Computed values

## TlAlS2 (C2/c)
r2SCAN+rVV10 results
E_f: -1.04 eV/atom

## Ho2Yb7O10 (Cmcm)
r2SCAN results
E_f: -3.34 eV/atom

## orthorhombic K3SeF (No. 62)
r2SCAN+rVV10 results
E_f: -1.98 eV/atom

## monoclinic Sb2O3 (No. 12)
r2SCAN+rVV10 results
E_f: -1.40 eV/atom
experiment: Sb2O3 (cubic, Fd-3m): formation enthalpy -708.8 kJ/mol, or -1.469 eV/atom (298 K)

## tetragonal NaLi2Pd4H (No. 107)
r2SCAN results
E_f: -0.24 eV/atom

## hexagonal Ca4Mg (No. 194)
r2SCAN results
E_f: 0.05 eV/atom

## tetragonal Li2NiRu3Si2 (No. 115)
r2SCAN results
E_f: -0.41 eV/atom

## rhombohedral PbBi2Se4 (No. 160)
r2SCAN+rVV10 results
E_f: -0.46 eV/atom

## trigonal CsRbPtC2 (No. 164)
r2SCAN+rVV10 results
E_f: -0.14 eV/atom

## Mg2IrPt2Zn (P3m1)
r2SCAN results
E_f: -0.65 eV/atom

## YSiBr (P-3m1)
PBE results
E_f: -1.24 eV/atom

## orthorhombic YZnAlSi (No. 47)
r2SCAN results
E_f: -0.35 eV/atom

## tetragonal CsIn2As2 (No. 139)
r2SCAN+rVV10 results
E_f: -0.44 eV/atom

## monoclinic Na7Lu3Ti2O12 (No. 3)
HSE06 results
E_f: -2.68 eV/atom

## cubic ordered Zr0.75Ti0.25N (No. 221)
PBEsol results
E_f: -1.87 eV/atom

## rhombohedral CsPCl6 (No. 148)
r2SCAN+rVV10 results
E_f: -1.20 eV/atom